Compound, System, Functional, Remark, Result
carbon interstitial near the interface of nitrided SiO₂ on polar 4H-SiC surfaces, "1.2 Å into the amorphous SiO2 from interface 1, the Si face, (0001), of 4H-SiC against nitrided SiO2, bonded to 1 C + 1 H at charge +2, bonded to 1 C + 1 H + 2 Si at charge -2", r²SCAN, one site in one model; one charge is only metastable; the defect moves or rebonds away from this site; the same calculation in HSE06 missed its lab check, 0/-1 trap level above the valence band edge of 4H-SiC 2.70 eV; 0/-2 trap level above the valence band edge of 4H-SiC 2.68 eV; -1/-2 trap level above the valence band edge of 4H-SiC 2.66 eV
near-interface V_Si at Al₂O₃/4H-SiC(0001), "Si-terminated (0001) 4H-SiC/Al₂O₃ interface 1, site 5.9 Å from it on the 4H-SiC side, bonded to 4 C", r²SCAN, one site in one model; the same calculation in HSE06 missed its lab check, -1/-2 trap level above the valence band edge of 4H-SiC 2.03 eV; -2/-3 trap level above the valence band edge of 4H-SiC 2.34 eV